Simulation summary

FeCo$_{5}$Ni$_{12}$ (space group #65), neutral vacant cobalt site (VCo) (site 2 of 3), 36-atom host supercell
functional: r2SCAN
D(E) averaged from about 0.4 eV below to about 0.4 eV above E$_{F}$: 0.923 states/eV per atom
near-E$_{F}$ spin polarization: -70.47 %
total spin magnetic moment of the cell: 39.4 Bohr magnetons
maximum atom-resolved spin moment: 3.085 Bohr magnetons